Computed values

The Zn_Al-Zr_Al associate in w-AlN (charge -1, spin 1/2, about Cs symmetry, nucleus: Al with 4 N at 1.82 to 1.90 Å, 3.14 Å from the atom with the most spin, mean of 2 alike) was studied in PBEsol on HSE06 geometries, where its e²qQ/h of ²⁷Al equals 3.60 MHz and its site spin magnetisation (Voronoi-cell integration) equals 0.009 electrons.